DFT results

Q: What does DFT-r2SCAN give for Mo in place of Si at the coincidence-lattice heterointerface of C54 TiSi2(001) and Si-terminated 3C-SiC(111) (one solute atom in 0.59 nm², cells matched 3:7 at the surfaces, in-plane twist 10.7°, SiC strains 1.6% and 1%, abc setting ordered shortest to longest) (remark: this method missed its lab check; an idealized interface, with no sites tried inside the SiC; includes a transfer of charge that parted faces wouldn't have)?
A: The Rice-Wang embrittlement energy per solute atom, signed negative for embrittlers and positive for cohesion enhancers, solute ending up on the SiC fracture surface is 3.08 eV and the change in work of separation per unit area, solute on the SiC fracture surface is 0.84 J m-2.

Task: estimate the DFT-PBEsol result for W_Sc at the Al3Sc(111)//Ru(0001) CSL interface (one solute atom per 0.87 nm², with Ru strained 2.7% and 2.7% to fit a 3:13 surface-cell match at 16.1° rotation) (remark: the same calculation in r2SCAN missed its lab check; an idealized interface, with no sites tried inside the Ru; the conductor would break within itself first).
Answer: Rice-Wang strengthening energy per solute atom (positive = strengthening, negative = embrittling), solute remaining on the Ru surface 3.00 eV

Task: estimate the DFT-r2SCAN result for interstitial H at the coincidence interface of NiAl(110) with N-terminated wurtzite AlN(000-1) (one solute atom per 0.93 nm², matched at 8:11 surface cells, rotated by 12.4°, AlN strained by 3.7% and -2.7%) (remark: this method missed its lab check; an idealized interface, with no sites tried inside the AlN; the conductor would break within itself first).
Answer: Rice-Wang embrittlement energy per solute atom, signed negative for embrittlers and positive for cohesion enhancers, solute ending up on the NiAl fracture surface -0.42 eV and change in work of separation per unit area, solute on the NiAl fracture surface -0.07 J m-2

Task: estimate the RPBE result for Sn-for-Si substitution at the Ru(0001)/Si-terminated CoSi2(111) CSL interface (one solute atom per 0.86 nm², with Ru strained 2% and 2% to fit a 7:13 surface-cell match at 5.2° rotation) (remark: the same calculation in r2SCAN missed its lab check; an idealized interface, with no sites tried inside the Ru; the conductor would break within itself first).
Answer: Rice-Wang embrittlement energy per solute atom, signed negative for embrittlers and positive for cohesion enhancers, solute ending up on the CoSi2 fracture surface -1.21 eV